B3AlN2Sb2 (space group Pmm2); PBEsol; formation energy per atom: 0.21 eV/atom
Ge3O8Ti (space group C2/m), (010) in-plane biaxial strain of +2%, no out-of-plane cell relaxation; PET-OMAD-S+D3(BJ) (machine-learned potential); energy difference ΔE with respect to the unstrained lattice: 10.69 meV/atom; mean in-plane stress σ∥ (positive = tensile): 8.428 GPa